Q: What does r²SCAN + transition-state theory give for interstitial H in amorphous InGaZnO4 of low density (4.75 g/cm³) (168-atom sample no. 3) (remark: a learned potential made the glass; not checked against measurements)?
A: The D(H⁺)/D(D⁺) at 100 °C is 3.6, the D(H⁺)/D(D⁺) at 200 °C is 2.4, the D(H⁺)/D(D⁺) at 300 °C is 2.1 and the D(H⁺)/D(D⁺) at 400 °C is 1.9.